We ran DFT (LDA) on Li₄RbCsSb₂ (Pmm2) and found that its isotropic shear modulus μ (Hill approximation) is 12.07 GPa, its E_Hill is 30.00 GPa, its Hill-averaged Poisson ratio is 0.243, its longitudinal acoustic velocity (polycrystalline average) is 3.151 km s⁻¹, its polycrystalline shear wave velocity is 1.837 km s⁻¹ and its elastic Debye temperature θD is 198.8 K. We ran DFT-PBEsol on LiRbCsSb (P2₁/m) and found that its isotropic shear modulus μ (Hill approximation) is 6.40 GPa, its E_Hill is 16.55 GPa, its Hill-averaged Poisson ratio is 0.292, its longitudinal acoustic velocity (polycrystalline average) is 2.451 km s⁻¹ and its polycrystalline shear wave velocity is 1.328 km s⁻¹. We ran PET-MAD-S 1.6 (machine-learned potential) on Na5NCl2 (R-3m) and found that its isotropic shear modulus μ (Hill approximation) is 16.15 GPa, its E_Hill is 39.83 GPa, its C11 is 50.27 GPa, its C12 is 15.40 GPa, its C13 is 12.96 GPa and its C33 is 41.69 GPa. We ran MACE-MPA-0 (machine-learned potential) on Ga₅P₂AsSb₂ (R3m) and found that its isotropic shear modulus μ (Hill approximation) is 30.27 GPa, its E_Hill is 77.73 GPa, its C11 is 100.3 GPa, its C12 is 36.17 GPa, its C13 is 35.49 GPa and its C33 is 127.4 GPa. We ran PET-OMat-S+D3(BJ) (machine-learned potential) on Ga₄Al₂As₃Sb₃ (P3m1) and found that its isotropic shear modulus μ (Hill approximation) is 32.30 GPa, its E_Hill is 81.86 GPa, its C11 is 107.6 GPa, its C12 is 36.92 GPa, its C13 is 30.45 GPa and its C33 is 116.4 GPa. When ordered Mg₀.₅Zn₀.₅Se (Pna2₁) is calculated with PET-OMat-S+D3(BJ) (machine-learned potential), the isotropic shear modulus μ (Hill approximation) is 19.80 GPa, the E_Hill is 53.12 GPa, the highest phonon frequency at q = 0 for the cell used in the calculation is 303.8 1/cm, the Hill-averaged Poisson ratio is 0.341, the longitudinal acoustic velocity (polycrystalline average) is 4.407 km s⁻¹ and the polycrystalline shear wave velocity is 2.162 km s⁻¹. When Y4AsN3 (Pm-3m) is calculated with DFT-PBEsol, the isotropic shear modulus μ (Hill approximation) is 96.21 GPa, the E_Hill is 231.0 GPa, the highest phonon frequency at q = 0 for the cell used in the calculation is 348.8 1/cm, the Hill-averaged Poisson ratio is 0.201, the longitudinal acoustic velocity (polycrystalline average) is 6.650 km s⁻¹ and the polycrystalline shear wave velocity is 4.070 km s⁻¹. We ran PET-OMAD-S+D3(BJ) (machine-learned potential) on ordered Ga₀.₂Al₀.₈Sb (R3m) and found that its isotropic shear modulus μ (Hill approximation) is 29.11 GPa, its E_Hill is 74.40 GPa, its C11 is 101.0 GPa, its C12 is 36.62 GPa, its C13 is 30.09 GPa and its C33 is 106.7 GPa.